DFT results

With BEEF-vdW, we obtain for BiTeSe3 (No. 11) a formation energy of -0.10 eV/atom.

Calculations on SrHg2Sn2 (P21/m) with HSE yield a formation energy of -0.34 eV/atom.

Calculations on SrHfO3 (Cmcm) with GGA-PBEsol yield a formation energy of -3.51 eV/atom. Experimentally, SrHfO3 (Pnma) has a formation enthalpy of -426.26 kcal/mol (298 K).

With HSE, we obtain for RhNi3Ag2 (Amm2) a formation energy of 0.10 eV/atom.

Calculations on Pb3Sn (No. 59) with TPSS (remark: doubtful: it includes the strain energy of another functional's geometry) yield a formation energy of 0.30 eV/atom.

With r²SCAN, we obtain for MnZnO2F2 (No. 65) (remark: doubtful: it includes the strain energy of another functional's geometry) a formation energy of -2.01 eV/atom.

With RPA@PBEsol, we obtain for Co2NiNb (No. 123) (remark: doubtful: it includes the strain energy of another functional's geometry) a formation energy of -0.12 eV/atom.

Calculations on Fe9Co2Mn (P4/mmm) with HSE yield a formation energy of -0.09 eV/atom.

Calculations on A15 Mo3Ge (No. 223) with vdW-DF yield a formation energy of -0.02 eV/atom. Experimentally, it has a formation enthalpy of -21 kJ/mol, or -0.0544 eV/atom.

With PET-OMat-S (machine-learned potential), we obtain for Zn3Ni2Zr (No. 191) a formation energy of -0.34 eV/atom.

With r²SCAN, we obtain for ordered Ba0.25Sr0.75AuSi (No. 12) a formation energy of -0.69 eV/atom.

Calculations on BaNa4As2 (No. 166) with SevenNet-l3i5 (machine-learned potential) yield a formation energy of -0.61 eV/atom.

Calculations on LaGeTeO6 (No. 149) with r²SCAN yield a formation energy of -2.08 eV/atom.

Calculations on SnCd3Te3S (No. 8) with GGA-PBEsol yield a formation energy of -0.31 eV/atom.

Calculations on AgAuTi (No. 107) with TM yield a formation energy of -0.20 eV/atom.

With MACE-MPA-0 (machine-learned potential), we obtain for NiTi3 (No. 223) a formation energy of -0.18 eV/atom.

Calculations on C4Br6 (C2/m) with r²SCAN (remark: doubtful: it includes the strain energy of another functional's geometry) yield a formation energy of 0.28 eV/atom.

Calculations on Cs2AgRhCl6 (Fm-3m) with AM05 (remark: doubtful: it includes the strain energy of another functional's geometry) yield a formation energy of -1.11 eV/atom.

With r2SCAN+D3(BJ), we obtain for C20H13Br2N (No. 2) a formation energy of -0.02 eV/atom.

With optB88-vdW, we obtain for ordered Ta2.5Nb2.5Mn (No. 25) (Pmm2 order with 34% unlike pairs) (remark: doubtful: it includes the strain energy of another functional's geometry) a formation energy of -0.02 eV/atom.

With AM05, we obtain for Co7Mo (No. 187) (remark: doubtful: it includes the strain energy of another functional's geometry) a formation energy of 0.02 eV/atom.

With HSE, we obtain for InGa2BP4 (Imm2) a formation energy of -0.21 eV/atom.

Calculations on MoIr3 (Cmcm) with r²SCAN yield a formation energy of -0.36 eV/atom.

With GGA-PBEsol, we obtain for Al2GaInN3P (No. 46) a formation energy of -0.54 eV/atom.